DFT results

| formula | case | theory | remark | result |
|---|---|---|---|---|
| isolated system of one neutral argon atom and one neutral rhodium atom | lowest electronic state found, classical scattering by the repulsive part of the potential, by centre-of-mass energy | scalar-relativistic PBE0 | not checked against measurements | MTCS at 100 eV 3.84 Å²; MTCS at 300 eV 2.38 Å²; MTCS at 1000 eV 1.29 Å²; MTCS at 3000 eV 0.628 Å² |
| isolated system of one neutral zirconium atom and one neutral indium atom | lowest electronic state found, classical scattering by the repulsive part of the potential, by centre-of-mass energy | scalar-relativistic MP2 | not checked against measurements; less sure, as one determinant describes the pair poorly | MTCS at 100 eV 5.25 Å² |
| isolated system of one neutral technetium atom and one neutral mercury atom | lowest electronic state found, classical scattering by the repulsive part of the potential, by centre-of-mass energy | scalar-relativistic LDA | not checked against measurements | MTCS at 100 eV 5.38 Å²; MTCS at 300 eV 3.49 Å²; MTCS at 1000 eV 2.05 Å²; MTCS at 3000 eV 1.15 Å² |
| isolated system of one neutral tellurium atom and one neutral hafnium atom | lowest electronic state found, classical scattering by the repulsive part of the potential, by centre-of-mass energy | scalar-relativistic LDA | not checked against measurements | MTCS at 100 eV 5.63 Å²; MTCS at 300 eV 3.62 Å²; MTCS at 1000 eV 2.06 Å²; MTCS at 3000 eV 1.16 Å² |
| isolated system of one neutral germanium atom and one neutral krypton atom | lowest electronic state found, classical scattering by the repulsive part of the potential, by centre-of-mass energy | scalar-relativistic r²SCAN | not checked against measurements | MTCS at 100 eV 4.32 Å²; MTCS at 300 eV 2.58 Å²; MTCS at 1000 eV 1.41 Å²; MTCS at 3000 eV 0.736 Å² |
| isolated system of one neutral boron atom and one neutral osmium atom | lowest electronic state found, classical scattering by the repulsive part of the potential, by centre-of-mass energy | scalar-relativistic r²SCAN | not checked against measurements | MTCS at 100 eV 2.49 Å²; MTCS at 300 eV 1.48 Å²; MTCS at 1000 eV 0.721 Å²; MTCS at 3000 eV 0.330 Å² |
| an isolated pair of neutral Ar and Mn atoms | lowest electronic state found, classical scattering by the repulsive part of the potential, by centre-of-mass energy | scalar-relativistic PBE0 | not checked against measurements | MTCS at 100 eV 3.22 Å²; MTCS at 300 eV 1.85 Å²; MTCS at 1000 eV 0.945 Å²; MTCS at 3000 eV 0.441 Å² |
| isolated system of one neutral rubidium atom and one neutral niobium atom | lowest electronic state found, classical scattering by the repulsive part of the potential, by centre-of-mass energy | scalar-relativistic LDA | not checked against measurements | MTCS at 100 eV 4.91 Å²; MTCS at 300 eV 3.06 Å²; MTCS at 1000 eV 1.62 Å²; MTCS at 3000 eV 0.844 Å² |
| isolated system of one neutral vanadium atom and one neutral tantalum atom | lowest electronic state found, classical scattering by the repulsive part of the potential, by centre-of-mass energy | scalar-relativistic PBE0 | not checked against measurements | MTCS at 100 eV 3.84 Å²; MTCS at 300 eV 2.54 Å²; MTCS at 1000 eV 1.48 Å²; MTCS at 3000 eV 0.801 Å² |
| isolated system of one neutral carbon atom and one neutral silver atom | lowest electronic state found, classical scattering by the repulsive part of the potential, by centre-of-mass energy | scalar-relativistic PBE0 | not checked against measurements | MTCS at 100 eV 2.45 Å²; MTCS at 300 eV 1.47 Å²; MTCS at 1000 eV 0.720 Å²; MTCS at 3000 eV 0.315 Å² |
| an isolated pair of neutral Rh and Xe atoms | lowest electronic state found, classical scattering by the repulsive part of the potential, by centre-of-mass energy | scalar-relativistic LDA | not checked against measurements | MTCS at 100 eV 5.33 Å²; MTCS at 300 eV 3.51 Å²; MTCS at 1000 eV 1.98 Å²; MTCS at 3000 eV 1.08 Å² |
| an isolated pair of neutral F and Na atoms | lowest electronic state found, classical scattering by the repulsive part of the potential, by centre-of-mass energy | scalar-relativistic CCSD(T) | not checked against measurements | MTCS at 100 eV 1.89 Å²; MTCS at 300 eV 0.931 Å²; MTCS at 1000 eV 0.407 Å²; MTCS at 3000 eV 0.156 Å² |